Simulation summary

ZrN (space group Fm-3m), Ti impurity, chemical potentials bounded by the elemental phases or spontaneous vacancy formation, competing compounds not considered by optB86b-vdW on r²SCAN geometries (remark: the same calculation in r2SCAN missed its lab check) -> Zr-rich equilibrium activation enthalpy of diffusion via V_Zr, with its most stable site as the zero of energy 6.76 eV, activation energy for Zr-vacancy-mediated diffusion at equilibrium under N-rich conditions, referenced to the most stable site 3.94 eV